Simulation summary

Compound; System; Functional; Remark; Electron kinetic energy at the ionisation cross-section peak (E_peak) [eV]
gaseous GeCl3(NH2); name: aminotrichlorogermane; binary-encounter-Bethe (BEB) theory on G0W0 levels//ωB97X-D3(BJ); not checked against measurements; 70
gaseous P(SMe)3; name: tris(methanethiolato)phosphine; binary-encounter-Bethe (BEB) theory on G0W0 levels//ωB97X-D3(BJ); not checked against measurements; 62
gaseous NHEt; name: ethylaminyl radical; binary-encounter-Bethe (BEB) theory on G0W0 levels//ωB97X-D3(BJ); not checked against measurements; 76
gaseous AsH(CF3); name: hydrido(trifluoromethyl)arsenic; binary-encounter-Bethe (BEB) theory on G0W0 levels//ωB97X-D3(BJ); not checked against measurements; 92